First-principles data

Calculations on the recoil ejection of Cl from the surface of Si(100)-(2×1), with one H on each dimer atom, then modified (added HCl: 3.4 per nm²) (kick along the outward normal to the Cl atom, which has 1 Cl-Si bond to the surface and is outermost, 1.18 nm² cell at 0 K, one trajectory after a recoil of 4.685 eV, the departing fragment being the kicked atoms with any ligands that hung on them, less any that have broken away) with r2SCAN molecular dynamics yield a total on-site magnetic moment of the departing fragment's atoms at 10.31 fs of 0.00 μB, a total on-site magnetic moment of the departing fragment's atoms at 22.53 fs of 0.00 μB, a total on-site magnetic moment of the departing fragment's atoms at 37.93 fs of 0.00 μB, a total on-site magnetic moment of the departing fragment's atoms at 59.93 fs of 0.00 μB and a total on-site magnetic moment of the departing fragment's atoms at 136.93 fs of 0.07 μB. Calculations on the elementary step CH3CH(CH3)O* + * → CH3C(CH3)O* + H* on Pt(111) with r2SCAN+rVV10//rev-vdW-DF2 (remark: not checked against measurements) yield a ΔE_rxn (species adsorbed separately) of -0.42 eV.